First-principles data

| Formula | Symmetry | System | Method | Remark | Substitution energy E_sub [eV] |
|---|---|---|---|---|---|
| CrB-type MnB | - | point defect Ni_{Mn}, sublattice concentration 1/12 | SevenNet-l3i5 (machine-learned potential) | - | 0.81 |
| HfPt2Ni | #123 | point defect Fe_{Hf}, sublattice concentration 1/8 | PBEsol | - | 2.97 |
| H-phase Ti2AlN | - | point defect As_{Al}, sublattice concentration 1/8 | LDA | doubtful: it includes the strain energy of another functional's geometry | -0.41 |
| Ta2NbSb | P42/mmc | Cr substituting for Nb, 1 in 8 | r2SCAN | - | 1.32 |